Calculated properties

crystal & space group & case & functional & remark & formation energy [eV per atom] \\
\hline
tetragonal ZrV2Ga4 & #139 & - & r²SCAN-L & - & -0.40 \\
rhombohedral Y3ScRu6Ni2 & #160 & - & DFT-PBEsol & - & -0.34 \\
MnAsS4 & C2/m & sheet, 1 layer & rVV10 & - & -0.34 \\
orthorhombic SrCaMg4Ag2 & #25 & - & DFT-HSE06 & doubtful: it includes the strain energy of another functional's geometry & -0.15 \\
monoclinic Na2Li2ZrO4 & #12 & - & MACE-MPA-0+D3(BJ) (machine-learned potential) & - & -2.47 \\
orthorhombic Rb2Na2Mg3CdBi4 & #42 & - & DFT (LDA) & doubtful: it includes the strain energy of another functional's geometry & -0.42 \\
tetragonal ZrTaC2 & #129 & - & DFT-PBEsol & - & -0.81 \\
orthorhombic TaIrCu2Ni2 & #44 & - & DFT-r2SCAN & - & -0.21 \\